First-principles data

Calculations on a Fe$_{Pb}$ center (3-fold site) in minium (Pb$_{3}$O$_{4}$) (1 out of 12) with DD-r2SCANH yield a computed energy of the lowest unoccupied state relative to the highest occupied state of 1.902 eV, a M$_{tot}$ per cell of 4 Bohr magnetons and a maximum site-projected spin moment of 3.644 Bohr magnetons. Calculations on a Te$_{S}$ center in LaPd$_{3}$S$_{4}$ (Pm$\bar{3}$n) (1 out of 16) with GGA-PBEsol yield a computed energy of the lowest unoccupied state relative to the highest occupied state of 0.000 eV. With HSE06+D3(BJ), we obtain for a V$_{W}^{0}$ center in WMoSSe$_{3}$ (P2$_{1}$/m) (24 atoms per supercell) a computed energy of the lowest unoccupied state relative to the highest occupied state of 0.000 eV. Calculations on a Cl$_{Te}$ center in WSTe (P$\bar{6}$m2) (1 out of 8) with HSE06+D3(BJ) yield a computed energy of the lowest unoccupied state relative to the highest occupied state of 0.000 eV.